Calculated properties

| formula | theory | remark | result |
|---|---|---|---|
| Pa-3 PdAs2(100) on I4/mmm SnF4(001) | r2SCAN+rVV10 with HSE06 band edges | this method failed a lab check: a barrier's change between two metals on one substrate | electron barrier 0.12 eV; hole barrier 5.42 eV |
| interface between Al3Sc(111) and TiO2-terminated SrTiO3(001) | r2SCAN+rVV10 with HSE06 band edges | - | electron barrier 0.07 eV |
| Rh(111) on YF3(001) (β-YF3 structure) | r2SCAN+rVV10 with HSE06 band edges | - | electron barrier 4.69 eV |
| P63/mmc Ti2AlC(0001)/Immm K2PtS2(011) interface | r2SCAN+rVV10 with HSE06 band edges | this method failed a lab check: a barrier's change between two metals on one substrate | electron barrier 0.31 eV; hole barrier 2.09 eV |